tetragonal Pt2Si was studied in RPA on RPBE's orbitals, for r2SCAN's lowest face, where its RPA surface energy equals 1.65 J/m2.
Within RPA on RPBE's orbitals, for r2SCAN+rVV10's lowest face, scandium gallium oxide (Sc4Ga2O) [I4/mmm] is found to have a RPA surface energy of 1.11 J/m2.